{"formula": "amorphous InGaZnO4 (cooled at 270 K/ps)", "case": "O atom (bonded to 1 In, 1 Ga and 1 Zn; to 2 In, 1 Ga and 1 Zn without the defect; 3.21 Å from the defect) at interstitial H (charge +1; as a hydroxyl; nearest metals Zn at 2.6 Å, Zn at 2.6 Å, Zn at 2.7 Å, In at 2.9 Å and Ga at 3.1 Å)", "xc": "r2SCAN", "remark": "such values missed their lab check; a learned potential made the glass", "C_Q(¹⁷O) [MHz]": 2.85, "electric field gradient asymmetry parameter": 0.82}